When NaCuZrTe2S (C2/m) is calculated with r2SCAN, the small-sphere absorption in water over the 400–700 nm range is 15 μm²/μm³ and the small-sphere absorption in water over the 700–1350 nm range is 3.1 μm²/μm³.
When LiAsTeO6 (P-31c) is calculated with r2SCAN, the As 4s electron count per atom (filled states) is 0.7, the normalized first moment of the occupied As 4s projected density of states about the VBM is -9.28 eV, the As 4p electron count per atom (filled states) is 1.2, the normalized first moment of the occupied As 4p projected density of states about the VBM is -5.12 eV, the Te 5s electron count per atom (filled states) is 0.8 and the normalized first moment of the occupied Te 5s projected density of states about the VBM is -9.47 eV.
We ran r2SCAN on Mg2SnN (R-3m) and found that its ε2^inter(0.5 eV) is 39, its ε2^inter(0.75 eV) is 29, its ε2^inter(1 eV) is 11, its ε2^inter(1.25 eV) is 5.5, its ε2^inter(1.5 eV) is 10 and its ε2^inter(2 eV) is 6.1.
When Rh2CoGa (P4/mmm) is calculated with r2SCAN, the volume scaling exponent of the magnetic moment is 0.25 and the bulk modulus (K) is 216 GPa.
We ran r2SCAN on Sc2Pd3Cu3 (Pmmm) and found that its real part of the dielectric function at 633 nm is 6.2 and its ε2 at 633 nm is 22.
When Sc3Zr3RuBi2 (P-62m) is calculated with r2SCAN, the D(EF) is 1.11 per eV per atom.
When Pb2TiVO6 (I4mm) is calculated with r2SCAN+U, the nearest-neighbour bond length d(V–O) is 1.66 Å, the nearest-neighbour bond length d(Ti–O) is 1.73 Å and the nearest-neighbour bond length d(Pb–O) is 2.43 Å.
When Pd4Pt15Ag (P4/mmm) is calculated with r2SCAN, the avg. Im ε_inter for λ from 800 to 2500 nm is 59.